{"formula": "Ga6InP7", "sg": "Imm2", "case": "neutral V_{P} (site 1 of 4), supercell size: 28 atoms, reference: pure elements", "xc": "HSE06 hybrid DFT", "remark": "doubtful: it includes the strain energy of another functional's geometry", "ΔEf [eV]": 3.86}
{"formula": "PbAgAsS3", "sg": "P21/c", "case": "(001) facet, 7.2-Å-thick slab", "xc": "HSE06 hybrid DFT", "computed lowest direct bandgap [eV]": 2.225}
{"formula": "VTe2H", "sg": "R3m", "xc": "DFT-LDA", "directional harmonic mean hole mass ⟨1/mh*⟩⁻¹ [m_0]": 0.428}
{"formula": "AgPdLa2Ge2", "sg": "P-6m2", "xc": "PBEsol+SOC", "D(E) averaged from about 0.4 eV below to about 0.4 eV above EF [states/eV per atom]": 0.708}
{"formula": "MoNi2Zn", "sg": "P4/mmm", "xc": "r2SCAN meta-GGA", "D(E) averaged from about 0.2 eV below to about 0.2 eV above EF [states/eV per atom]": 0.698, "Fermi-surface average of vF [10⁵ m/s]": 3.646}
{"formula": "CaAuIn", "sg": "Pnma", "case": "(100) surface, 14.6 Å film", "xc": "DFT-LDA", "electron work function [eV]": 3.04}
{"formula": "HgCdBeTe3", "sg": "Cm", "xc": "DFT (PBEsol)", "me* [m_0]": 0.08}
{"formula": "AlIn3As2Sb2", "sg": "P3m1", "xc": "OFR2", "computed E_gap [eV]": 0.00}
{"formula": "CaNbPd6", "sg": "P4/mmm", "case": "neutral Pd vacancy (next to 2 Ca, 2 Nb and 8 Pd), 32-atom cell", "xc": "OFR2", "remark": "doubtful", "D(E) averaged from about 0.4 eV below to about 0.4 eV above EF [states/eV per atom]": 0.400}
{"formula": "PdRbCsSe2", "sg": "Imm2", "xc": "DFT (PBEsol)", "transverse sound velocity vt of the polycrystalline aggregate [km s⁻¹]": 1.512, "Debye temperature (elastic) [K]": 162.2}
{"formula": "chalcopyrite SnZnP2", "case": "Zr_{Zn}, 1 out of 10", "xc": "r2SCAN meta-GGA", "ΔE_sub [eV]": 0.74}
{"formula": "NiCo3As3S5", "sg": "R3", "case": "Cr_{Co}, 1 out of 6", "xc": "DFT-LDA", "remark": "doubtful: it includes the strain energy of another functional's geometry", "ΔE_sub [eV]": 0.06}
{"formula": "Pd3PtSe8", "sg": "C2/m", "case": "neutral V_{Pd} (site 2 of 2), cell size N_atoms = 36", "xc": "rVV10", "D(E) averaged from about 0.4 eV below to about 0.4 eV above EF [states/eV per atom]": 0.402}
{"formula": "AlInS3", "sg": "C2/m", "case": "freestanding sheet, 1 layer thick", "xc": "r²SCAN+D3(BJ)-ATM", "cleavage energy Ecl [J/m^2]": 0.24}
{"formula": "Mo3S2SeTe3", "sg": "Cm", "case": "sheet, 2 layers", "xc": "mTASK", "computed lowest direct bandgap [eV]": 0.910}
{"formula": "Ir2Ti2Y", "sg": "I4/mmm", "xc": "SevenNet-l3i5 (machine-learned potential)", "remark": "doubtful: it relaxed to a cell whose proportions differ from the given one's by over 8%", "bulk elastic modulus [GPa]": 134}